compound & space group & system & method & result \\
\hline
ZnBeS2 & Pna21 & - & DFT (r2SCAN) & averaged Zn self-IFC 119 N/m; averaged Be self-IFC 134 N/m; averaged S self-IFC 175 N/m \\
La2AlCrO6 & C2/m & at a temperature of 600 K & r2SCAN+U & phonon thermal conductivity in the a direction inside one 100 nm grain 2.5 W m⁻¹ K⁻¹; lattice contribution to the thermal conductivity along b within one grain of size 100 nm 3.0 W m⁻¹ K⁻¹; κ_L ∥ c (within one 100 nm grain) 2.9 W m⁻¹ K⁻¹ \\
BiAuSeS & R3m & valence-band holes & HSE06 with spin–orbit coupling & thermopower at 600 K for a doping level of 1e+18 cm⁻³ 706 μV K⁻¹; thermopower at 600 K for a doping level of 1e+19 cm⁻³ 538 μV K⁻¹; thermopower at 600 K for a doping level of 1e+20 cm⁻³ 341 μV K⁻¹; thermopower at 600 K for a doping level of 1e+21 cm⁻³ 156 μV K⁻¹ \\
MgZn2WO6 & R3 & - & DFT (r2SCAN) & Mg phonon band center 315 cm^-1; Zn phonon band center 169 cm^-1; W phonon band center 185 cm^-1; O phonon band center 454 cm^-1 \\